## manganese cobalt germanide (Mn$_5$Co$_8$Ge$_3$) [Cmmm, No. 65]
r²SCAN results
total magnetic moment per atom: 1.4 μ_B/atom

## Ge2SiO6 [Fdd2]
GGA-PBE results
mass density: 3.07 g/cm^3
ΔE vs. competing phases: 9 meV atom⁻¹
cohesive energy E$_c$: 5.40 eV per atom